formula	space group	system	method	remark	result
H_i in a-In-Nb-O (In:Nb = 5:1)	-	-	DD-PBE0	a learned potential made the glass; not checked against measurements; leaves out levels buried in the valence band; some of its traps are shallow in r2SCAN, and may ionise in a larger cell	σ across sites of the filled Kohn–Sham defect level (charge -1), hydroxyl with a trapped electron pair 0.30 eV
alpha-Al2O3	R-3c	Ni interstitial, charge +1, spin 1/2, about Ci symmetry, nucleus: Al with 6 O at 1.83 to 2.03 Å, 2.81 Å from the atom with the most spin, mean of 2 alike	hybrid DFT (HSE06)	the isotropic part lacks core polarization	²⁷Al principal hyperfine constant Aii (smallest in magnitude) 0.60 MHz; ²⁷Al principal hyperfine constant Aii (middle in magnitude) -1.90 MHz; largest-magnitude principal component of A(²⁷Al) -2.05 MHz
reaction Ir(MeCp)(cod)* → Ir(cod)* + (MeCp)* on Ir(211) precovered with 5.5 H per nm²	-	1.82 nm² cell, cod: 1,5-cyclooctadiene	r²SCAN+rVV10//rev-vdW-DF2	the same calculation in rev-vdW-DF2 missed its lab check on clean surfaces' barriers; an adsorbate's ring lies on the surface, and has nearly left its metal; the top lies below the separated reactants or products	ETS − EIS, with the adsorbed reactant as initial state -0.01 eV
COOH adsorbed on Al/Cu-terminated η2-CuAl(001) (axes b < c < a)	-	-	rev-vdW-DF2	-	net QTAIM charge on the adsorbate -0.97 e; work function change upon adsorption at one adsorbate per 1.23 nm² -0.29 eV; largest harmonic frequency of the adsorbed species 3472 1/cm
amorphous In-Zn oxide (In:Zn = 1:3)	-	O atom (bonded to 4 Zn; 2.82 Å from the defect) at an O vacancy holding one H (charge -1; as H on metal; the missing O was bonded to 1 In and 3 Zn; nearest metals Zn at 1.9 Å, Zn at 2.0 Å, Zn at 2.1 Å, In at 2.2 Å and Zn at 3.1 Å)	DFT (r2SCAN)	not checked against measurements; a learned potential made the glass; it may ionize in a larger cell; metals trap two of the electrons, and in HSE06 such forms are almost never as stable as charge +1; without the cell's charged background, about 0.2 eV higher per unit of positive charge; with the core hole its sign may differ	initial-state chemical shift of the O 1s binding energy from its mean in the defect-free film 0.06 eV; O 1s binding energy shift in the initial-state approximation, relative to the same atom without the defect -0.05 eV
gaseous Y(iPr-fmd)3⁺	-	doublet, cation of: tris(N,N'-diisopropylformamidinato)yttrium	ωB97X-D3(BJ)	-	E_ZPE 17.753 eV
abstraction Ta(CH3)3Cl2(g) + CH3(g) → Ta(CH3)3Cl(g) + CH3Cl(g)	-	-	transition-state theory with Eckart tunneling on ωB97M-V//ωB97X-D3(BJ)	not checked against measurements; strong spin-orbit coupling is left out	common logarithm of the high-pressure limiting rate coefficient in cm³ molecule⁻¹ s⁻¹ at 100 °C -24.7; common logarithm of the high-pressure limiting rate coefficient in cm³ molecule⁻¹ s⁻¹ at 200 °C -22.1; common logarithm of the high-pressure limiting rate coefficient in cm³ molecule⁻¹ s⁻¹ at 300 °C -20.3; common logarithm of the high-pressure limiting rate coefficient in cm³ molecule⁻¹ s⁻¹ at 400 °C -19.1
ferroelectric orthorhombic HfO2	-	F on the O site complexed with N on the O site, charge -1, spin 1/2, on the O site with 3 Hf at a mean 2.10 Å and the O site with 4 Hf at a mean 2.18 Å, about C1 symmetry, nucleus: O with 4 Hf at 2.11 to 2.21 Å, 2.14 Å from the atom with the most spin	hybrid DFT (HSE06)	this charge is never the stable one; the electron may be partly the host's own	integrated p spin density inside the atomic PAW sphere 0.024 electrons
α-Ga2O3 (R-3c) with H on 2.08% of the O sites (1.3×10²¹ cm⁻³)	-	periodic array of neutral dopants, at the undoped r2SCAN lattice, no spin-orbit coupling	DFT (r2SCAN)	not checked against measurements; the Fermi level is uncertain	EF − EC 0.913 eV
a-GaZnO (Ga:Zn = 1:2)	-	Zn atom (bonded to 4 O at 1.93 to 1.99 Å), defect-free, quenched sample 3	HSE06 on r²SCAN geometries	such values missed their lab check; a learned potential made the glass	⁶⁷Zn quadrupolar coupling constant C_Q -17.1 MHz
perovskite-type BaTiO3 in which yttrium replaces 1 of the titanium atoms and fluorine replaces 1 of the oxygen atoms in 8 formula units	-	lowest arrangement found, stress-free, space group P1, pseudocubic axes a ≤ b ≤ c, single domain at 0 K and fixed strain	r²SCAN+rVV10 with PBEsol's Born charges and ε∞	this method missed its lab check; the cell is polar, so this may be a frozen ferroelectric's response	lowest eigenvalue of ε(0) 22.6
wurtzite ZnO	-	Ag on the Zn site complexed with F on the O site, charge +1, spin 1/2, about Cs symmetry, nucleus: O with 3 Zn at 1.98 to 1.99 Å and 1 Ag at 2.14 Å, 2.14 Å from the atom with the most spin	hybrid DFT (HSE06)	-	¹⁷O A-tensor eigenvalue of smallest magnitude -15.5 MHz; ¹⁷O principal hyperfine coupling constant (middle by magnitude) -15.6 MHz; ¹⁷O principal hyperfine coupling constant (largest in magnitude) -133 MHz; core correction A1c to the ¹⁷O Fermi-contact hyperfine coupling 33.6 MHz
reaction CH2N* → HCN* + H* on Ru/Si-terminated CsCl-type RuSi(110) precovered with 14.4 Si per nm²	-	0.97 nm² cell	harmonic transition-state theory on optB88-vdW//rev-vdW-DF2	the same calculation in rev-vdW-DF2 missed its lab check on clean surfaces' barriers	log10 of the forward rate coefficient in s⁻¹ at 200 °C -5.0; log10 of the forward rate coefficient in s⁻¹ at 300 °C -1.8; log10 of the forward rate coefficient in s⁻¹ at 400 °C 0.5
amorphous InGaZnO4 generated with a cooling rate of 3 K/ps	-	In atom (bonded to 5 O; 3.79 Å from the defect) at interstitial H (charge -1; as H on metal; nearest metals Zn at 1.6 Å, Ga at 1.7 Å, Zn at 3.0 Å, Ga at 3.2 Å and In at 3.3 Å)	LAK on r²SCAN geometries	such values missed their lab check, which had only other elements; a learned potential made the glass; usually not the lowest form at this charge	¹¹⁵In C_Q 189 MHz
hexagonal La2O3	-	Cr on the La site, charge 0, spin 3/2, about Cs symmetry, nucleus: La with 7 O at 2.36 to 2.80 Å, 3.97 Å from the atom with the most spin, mean of 2 alike	hybrid DFT (HSE06)	hardly checked against measurements for such a metal; the isotropic part lacks core polarization	smallest-magnitude principal value of the HFC tensor A(¹³⁹La) 4.16 MHz; intermediate-magnitude principal value of the HFC tensor A(¹³⁹La) 4.39 MHz; largest-magnitude principal value of the ¹³⁹La hyperfine tensor 5.64 MHz
ZnTe (F-43m) with Al on 1.56% of the Zn sites (2.8×10²⁰ cm⁻³)	-	periodic array of neutral dopants, at the undoped r2SCAN+rVV10 lattice	DFT (r2SCAN)	the same calculation in HSE06 missed its lab check	relative change in optical effective mass due to spin-orbit coupling for the undoped host with rigid bands at the same electron density 1 %
alpha-cristobalite SiO2 (101) surface carrying 4.9 × 10¹⁴ single silanols/cm²	-	band of the bend of CH bonded to two C and Hf (mixed with the C-C stretch of CH bonded to two C and Hf; the 3rd highest in wavenumber of 6 such; 2 modes per cell) at the reacting site before the step O-Hf(C5H5)(NMe2)(OH)* + H2O → O-Hf(C5H5)(OH)2* + HNMe2 (earlier: HfCp(NMe2)3 binds at O-H and loses NMe2 as HNMe2, then H2O replaces the grafted group's NMe2 with OH, releasing HNMe2), 1.6 nm² cell	DFT (PBEsol)	such values missed their lab check in r2SCAN+rVV10	intensity-weighted average harmonic wavenumber 1046 1/cm
fcc Pt	-	diffusion of the Ag(Pt)-Va(Pt) complex, path: the lowest for long-range travel	DFT (PBEsol)	a rival form or path lies close; this method missed its lab check	activation volume for migration (positive when the barrier increases with pressure) 2.4 Å3; dE_m/dε for in-plane biaxial strain, (111) plane (ε > 0 in tension, min. over orientations) -60 meV/%; maximum ∂Em/∂ε_biax over orientations, (111) plane, tensile strain positive -8 meV/%; smallest signed change in migration barrier per unit tensile strain over all orientations, uniaxial stress along [100] -102 meV/%; maximum strain derivative of the migration barrier over orientations, uniaxial stress along [100] (tensile strain positive) 53 meV/%
SnF4(001) surface	-	reaction SnBr2* + 2 F* → Sn vacancy + SnF2Br2(g) at a top Sn atom (originally bonded to 6 F), 1.65 nm² cell	ωB97M-V//r²SCAN+rVV10	not checked against measurements; a state may be metastable	E_des of the etch product 3.00 eV
clean GaN(10-10) surface	-	ordered monolayer of the phosphonic acid C11H25O4P (R-PO(OH)2 → RPO3H* + H*, R = 11-hydroxyundecyl, H* on a surface anion)	BEEF-vdW on rev-vdW-DF2 geometries	this kind of calculation missed its lab check; at one density or more, protons moved, so the layer isn't quite the equation's product	grafting density giving the lowest per-molecule energy (of 2.43, 3.04 and 4.06) 3.04 molecules/nm²
α-SnO	P4/nmm	interstitial H next to interstitial H, charge +2, C1 symmetry, atom: the defect's H with the shorter distance to its nearest O, with 1 O as neighbours	DFT (r2SCAN)	the structure may be metastable in r2SCAN	on-site force constant along the stiffest axis (all other atoms fixed) 39.9 eV/Å²; second-largest eigenvalue of the single-atom Hessian (all other atoms frozen) 3.66 eV/Å²; smallest eigenvalue of the on-site force-constant matrix with all other atoms held fixed 1.88 eV/Å²; harmonic zero-point energy difference (H minus D) 88 meV
diamond cubic Si	Fd-3m	Pt substitutional complexed with a Sb substitutional, net spin 0 μB at charge +1 and 1 μB at charge 0	DFT (r2SCAN)	-	mass-weighted structural difference ΔQ = (Σ mi ΔR_i²)^½ between charge states +1 and 0 1.92 amu^½ Å; peak atomic displacement for the +1/0 charge-state pair 0.11 Å
a free-standing (-111) film of 6 cation layers cut from monoclinic (P21/c) ZrO2	-	with 2 H2O taken up on each face, doped with 1 La for Zr and 1 interstitial H per 44 Å² cell, dopants in the outermost cation layer	r²SCAN+rVV10	not checked against measurements	doping reaction energy (reactants: H2O and hexagonal La2O3, by-product: monoclinic ZrO2) -0.730 eV per La
F-modified Mo(110) (3.6 F nm⁻² added to the bare surface)	-	recoil ejection of MoF from the surface, kick along the outward normal to the group MoF as a whole with ligands that it shared with its neighbours, which has 10 Mo-Mo and 2 F-Mo bonds to the surface and whose Mo lies 1.43 Å below the highest atom, 0.84 nm² cell at 0 K, one trajectory after a recoil of 9.093 eV	r²SCAN molecular dynamics	-	largest force drawing MoF back toward the surface 3.68 eV/Å; outward normal displacement Δz of MoF at the force maximum 0.81 Å; angle of departure from the surface normal as the recoiling MoF comes clear 25 deg; lateral kinetic energy of MoF as it clears the surface 0.05 eV; rotation-vibration kinetic energy of the MoF fragment as it breaks free of the surface 0.61 eV; lattice kinetic energy as the departing MoF clears the slab 0.42 eV
cubic Y2O3	-	Ca on the Y site complexed with Ge on the Y site, charge +2, spin 1, on the Y site with 6 O at a mean 2.28 Å and the Y site with 6 O at a mean 2.28 Å, about C1 symmetry, nucleus: Ge with 4 O at 1.78 to 1.80 Å, part of the defect, 2.91 Å from the atom with the most spin	DD-PBE0 on HSE06 geometries	the isotropic part lacks core polarization	a_iso(⁷³Ge) 0.96 MHz; ⁷³Ge axial hyperfine parameter b (defined by A∥ = a + 2b) -0.03 MHz
β-Si3N4	P6_3/m	C on the Si site complexed with C on the Si site, net spin 0 μB at charge 0 and 1 μB at charge -1, in a metastable form at charge -1	HSE06 + one-dimensional multiphonon theory	one charge is never the lowest (negative U); the pair isn't bound at some charges; other routes probably dominate; such values missed their lab check badly, and real capture can be far faster	direct multiphonon hole capture cross-section at 300 K, charge state -1 3e-23 cm²; direct multiphonon hole capture cross-section at 150 K, charge state -1 3e-23 cm²; direct multiphonon hole capture cross-section at 450 K, charge state -1 8e-23 cm²; hole capture coefficient Cp at 300 K by direct multiphonon capture, initial charge state -1 3.5e-16 cm³/s; thermal activation energy of σp near 300 K, hole capture by the defect in charge state -1 0.03 eV
Ga dangling bond with three As back-bonds plus an added H atom near the interface between Al2O3 and In0.5Ga0.5As(110)	-	1.1 Å into the In0.5Ga0.5As from interface 1, the upper (110) face of In0.5Ga0.5As against Al2O3	hybrid DFT (HSE06)	one site in one model; shallow levels aren't counted; a lower structure may be missing	stable charge state for EF from EV to EC in In0.5Ga0.5As 0.00 e
Zn adatom on Re(0001)	-	-	DFT (PBEsol)	the same calculation in r2SCAN+rVV10 missed its lab check on barriers	Ed (hopping, easiest direction) 0.134 eV
amorphous indium gallium zinc oxide with an atomic ratio of In:Ga:Zn = 5:1:6	-	Zn atom (bonded to 6 O; 3.68 Å from the defect) at an O vacancy (charge 0; the missing O was bonded to 1 In, 1 Ga and 2 Zn; nearest metals Ga at 1.4 Å, Zn at 1.6 Å, Zn at 1.7 Å, In at 2.7 Å and Zn at 3.3 Å)	HSE06 on r²SCAN geometries	such values missed their lab check; a learned potential made the glass	⁶⁷Zn quadrupolar coupling constant C_Q -17.9 MHz
Cu2O	Pn-3m	Mg on Cu's site next to Na on Cu's site, in its lowest form at each charge	hybrid DFT (HSE06)	not checked against measurements	ΔV_rel (q = +1, EF = EV) -11.1 Å3; relaxation volume ΔV_rel of the +1 charge state, Fermi energy at the conduction band edge -7.3 Å3; lower bound over defect orientations of the formation energy change per unit tensile biaxial strain in the (001) plane, charge +1, Fermi level at VBM -12 meV/%; upper bound over defect orientations of the formation energy change per unit tensile biaxial strain in the (001) plane, charge +1, Fermi level at VBM 95 meV/%; strain derivative of the defect formation energy for uniaxial stress along [110] (tensile strain positive), charge state +1, EF at the VBM, minimum over defect orientations -9 meV/%; max. dE_f/dε over orientations (uniaxial stress ∥ [110], tensile ε > 0, q = +1, EF = E_VBM) 51 meV/%
single Zn adatom at a square-microfacet (A-type) step on the Co(0001) surface	-	-	transition-state theory on r²SCAN+rVV10 with RPBE's prefactor	this method missed its lab check on barriers	ledge-diffusion hop rate per path along the step bottom at 25 °C 7.2e+09 s⁻¹; ledge-diffusion hop rate per path along the step bottom at 100 °C 2.4e+10 s⁻¹; ledge-diffusion hop rate per path along the step bottom at 250 °C 9.6e+10 s⁻¹
ZnTe (F-43m) with 6.25% of the Zn atoms replaced by Cu (1.1×10²¹ cm⁻³)	-	periodic array of neutral dopants, at the undoped r2SCAN+rVV10 lattice, no spin-orbit coupling	DFT (r2SCAN)	the same calculation in HSE06 missed its lab check	calculated Δ(EC − EV) on doping for the host-like band edges -0.132 eV